Simulation summary

According to r2SCAN+rVV10, a shorted metal-ferroelectric-metal structure of Pca2_1 Hf0.5Zr0.5O2(001) with W(110) as top and bottom electrodes (8 cation planes thick, ordered alloy, bcc W strained to fit the film, single domain, polarization counted from cubic fluorite, with Si in place of all the outermost cations at its top interface, polarized toward the top interface, planes counted from the interface that the polarization points away from) (remark: not checked against measurements) has an out-of-plane polar off-centering of cations relative to anions in cation plane 2 of 0.26 angstrom, an out-of-plane polar off-centering of cations relative to anions in cation plane 3 of 0.28 angstrom, an out-of-plane polar off-centering of cations relative to anions in cation plane 4 of 0.28 angstrom, an out-of-plane polar off-centering of cations relative to anions in cation plane 5 of 0.28 angstrom, an out-of-plane polar off-centering of cations relative to anions in cation plane 6 of 0.29 angstrom and an out-of-plane polar off-centering of cations relative to anions in cation plane 7 of 0.31 angstrom.
At the r²SCAN level, Mn(i) diffusion in baddeleyite (zirconium oxide) (path: the lowest for long-range travel along one line, charge +3) (remark: a rival form or path lies close; not checked against measurements) shows a pressure derivative of the migration barrier, dE_m/dP of 7.4 Å3.
According to RPBE//rev-vdW-DF2, the SiBr2CH3/Mo(110) adsorption system (remark: the same calculation in rev-vdW-DF2 missed its lab check; some starts fell apart, so it may be short-lived) has a reaction energy of formation from gaseous CH4, SiH4, HBr and H2 of -0.79 eV.
At the GGA-PBEsol level, TiO2 in the rutile structure ((001) film strained to 25% of the lattice mismatch with WO2, space group I-4, ideal rutile axes with a ≤ b) (remark: the same calculation in PBEsol on the r2SCAN+rVV10 structure missed its lab check) shows an optical dielectric constant along the a axis of 6.84, a high-frequency dielectric constant along b of 6.84 and an electronic (ion-clamped) permittivity along c of 8.61.
At the r²SCAN level, a tungsten atom occupying a zirconium lattice site in ordered Hf0.5Zr0.5O2 (space group P-1) (ordered alloy) (remark: this charge state isn't settled) shows a net atomic charge of W from Bader analysis, defect charge state -2 of 1.85 e.
At the scalar-relativistic ωB97M-V level, a pair of neutral Mn and Te atoms in vacuum (lowest-energy state found, with respect to the isolated atoms) (remark: not checked against measurements) shows an E_int at R = 2.2 Å of -1.349 eV.
At the a collision-limit estimate on CCSD(T)//PBE0-D3(BJ) level, the gas-phase reaction Ga(SiH3)3 → Ga(SiH3)2 + SiH3 (remark: not checked against measurements) shows an upper limit of log10 k∞ (k∞ in s⁻¹) at 200 °C of -12.8, an upper limit of log10 k∞ (k∞ in s⁻¹) at 300 °C of -7.5 and an upper limit of log10 k∞ (k∞ in s⁻¹) at 400 °C of -3.7.
According to CCSD(T)//ωB97X-D3(BJ), the gas-phase dissociative ionization e⁻ + AlF2Br → AlF2 + Br⁺ + 2 e⁻ (remark: not checked against measurements) has a thermochemical onset at 0 K of 15.95 eV.
According to r2SCAN on r2SCAN+rVV10 geometries, an N atom (bonded to 2 C and Si, and to Hf of the surface) of intact adsorbed SiMe2(NMe2)2 on amorphous HfO2 with a surface OH density of 6.7 nm⁻² (areal coverage of 0.84 per square nanometer) (remark: one small patch, and a learned potential made the glass) has a ground-state partial charge on N from Bader analysis of -1.47 e, a Bader charge on core-ionised N, counting the hole's positive charge of -1.31 e and a Bader electrons gained by the adsorbate upon core-hole creation (overestimates the charge transfer) of 0.14.
According to RPBE on rescaled r2SCAN geometries, an interstitial fluorine atom in copper dialuminide (CuAl2) (space group I4/mcm) (p(HF) = p(H2) = 1 bar, assuming no compound formation) (remark: not checked against measurements) has a common logarithm of the equilibrium F-to-host atom ratio in solid solution at 100 °C of -4.7, a common logarithm of the equilibrium F-to-host atom ratio in solid solution at 400 °C of -4.8 and a common logarithm of the equilibrium F-to-host atom ratio in solid solution at 800 °C of -4.7.
According to LAK, hydrogen interstitial in an molybdenum(110)/amorphous Al2O3/molybdenum(110) stack (distance 9.0 Å to the electrode's outermost atomic plane, interface 2, in the a-Al2O3 layer, 8.9×10¹³ cm⁻²) (remark: one site in one model) has a defect charge state in electronic equilibrium with the electrode of 1 e.
According to HSE06 on r2SCAN+rVV10 geometries, rock salt-type GaN:Sc (33.3% of cations) (stress-free, Ga32Sc16N48 SQS supercell, one configuration) (remark: not checked against measurements) has a valence band top measured from that of the wurtzite phase, using anion alignment of 0.77 eV and a conduction band minimum relative to that of the wurtzite phase, anion-aligned of 0.28 eV.
According to r2SCAN+rVV10, the reaction Si-O + CH3OH → Si-OCH3 + H-O of one molecule with one Si-O bond in Si27C18O45H54 model of organosilicate glass (SiCOH) with a methyl-to-silicon ratio of 2:3 (pre-reaction complex at a representative 1.62 Å Si–O bond, attacked Si coordinated by 4 O, leaving O by 2 Si at 139° to that bond) (remark: the glass is a bond-switching model) has a Si···O separation of the attacked centre and the leaving atom of 1.62 angstrom, a Si–O distance (attacked atom to the molecule's O) of 4.99 angstrom, a separation of the migrating hydrogen from the molecule-derived oxygen of 0.97 angstrom and an O(leaving)–H(transferred) distance of 4.79 angstrom.
At the r2SCAN+rVV10 level, a C atom (bonded to O and 2 C, and to Ni of the surface) of intact adsorbed acetone on bare NiAl(110) surface (areal coverage of 1.08 per square nanometer) shows a d_C-O of 1.48 angstrom, a length of the C–C bond of 1.51 angstrom, a length of the C-Ni bond to the substrate of 1.96 angstrom and a z − z(top heavy atom of the adsorbate-free surface) of 1.9 angstrom.
At the GGA-PBEsol level, polar orthorhombic (Pca21) HfO2 with La on 6.25% of the cation sites and compensating vacancies on 1.56% of the O sites ((001) film at +2% biaxial strain, one quasi-random Hf30La2O63 cell) (remark: not checked against measurements) shows a calculated band-gap energy (counting any defect levels) of 3.48 eV.
According to HSE06 (partly with r2SCAN force constants) + T-matrix and Boltzmann transport, a scandium atom occupying an indium lattice site in cubic indium(III) arsenide (space group F-43m) (neutral charge state) (remark: the same calculation in r2SCAN missed its lab check) has a defect concentration giving Δκ_L/κ_L,0 = −10% at 300 K of 1.3e+19 cm⁻³ and a defect concentration giving Δκ_L/κ_L,0 = −50% at 300 K of 2e+20 cm⁻³.
According to r²SCAN, an O atom (bonded to 1 In, 1 Ga and 1 Zn at 1.80 to 2.11 Å) in reduced-density amorphous InGaZnO4 (ρ = 4.75 g cm⁻³) (quenched sample no. 2, free of defects) (remark: such values missed their lab check; a learned potential made the glass; the sign means little, as η is near 1) has a C_Q(¹⁷O) of 4.17 MHz and a quadrupolar asymmetry of 0.91.
According to ωB97X-D3(BJ), gaseous RhH(EtCp)Cl has a magnitude of the dipole moment of 6.18 D.
At the PBE0-D3(BJ) level, the gas-phase reaction Bi(OtBu)3 → Bi(OtBu)2 + OtBu shows a Bi-L bond length in the reactant (L = leaving ligand, bound through O) of 2.075 angstrom, a summed Wiberg-Mayer bond order to the departing ligand of 0.69, a k_rel (relaxed force constant) of the bond undergoing dissociation of 238 N/m, an atoms-in-molecules (AIM) charge on the leaving ligand in the reactant of -0.61 e and a vertical bond dissociation energy, electronic energy only of 295 kJ mol⁻¹.
According to scalar-relativistic r2SCAN, a pair of neutral O and Au atoms in vacuum (lowest-energy state found, separate α and β spatial orbitals) has a ⟨S²⟩ at 0.2 Å of 0.75, a ⟨S²⟩ at 0.25 Å of 0.76, a ⟨S²⟩ at 0.3 Å of 0.76, a ⟨S²⟩ at 0.35 Å of 0.76, a ⟨S²⟩ at 0.4 Å of 0.76 and a ⟨S²⟩ at 0.45 Å of 0.76.
According to B2GP-PLYP-D3(BJ)//ωB97X-D3(BJ), the gas-phase dissociative ionization e⁻ + AlCl(OEt) → Al(OEt)⁺ + Cl + 2 e⁻ (remark: not checked against measurements) has a thermochemical onset at 0 K of 11.51 eV.
At the DD-r2SCAN level, Mn on Si's site in β-Si3N4 (space group P63/m) (net spin 4 μB at charge -1 and 5 μB at charge -2) (remark: such values missed their lab check) shows a vertical transition energy for radiative electron capture, initial charge state -1 of 2.86 eV, a vertical optical transition energy for electron ionization at q = -2 of 4.56 eV, a classical (Franck-Condon) emission energy for radiative hole capture at charge -2 of 2.39 eV and a vertical absorption energy for exciting a valence band electron to the defect at charge -1 of 4.10 eV.
At the r2SCAN+rVV10 level, a Cl atom (in Cl3Si; bonded to Si; one of 3 alike) of the adsorbed product of the step O-H* + Si(nPr)Cl3 → O-SiCl3* + C3H8 on amorphous SiO2 with a surface OH density of 4.1 nm⁻² (areal coverage of 0.69 per square nanometer) (remark: one small patch, and a learned potential made the glass; the surface is metastable, as it has a lower form; the product may have lower forms) shows a d_Cl-Si of 2.02 angstrom and a z − z(top heavy atom of the adsorbate-free surface) of 2.1 angstrom.
At the r2SCAN + spin-orbit coupling + Boltzmann transport with a constant mean free path level, LuNiBC (space group P4/nmm) (structure optimized with r2SCAN) (remark: the same calculation in r2SCAN missed its lab check; a component's sign depends on the scattering that is assumed) shows a low-field ordinary Hall constant at 295 K for a field applied along the a direction (positive if hole-like) of -7.01 ×10⁻¹⁰ m³/C, a weak-field ordinary Hall constant at 295 K for a c-axis field (positive if hole-like) of 2.56 ×10⁻¹⁰ m³/C and a direction-averaged initial slope dρ_H/dB of the ordinary Hall resistivity at 295 K (negative if electron-like) of -3.82 ×10⁻¹⁰ m³/C.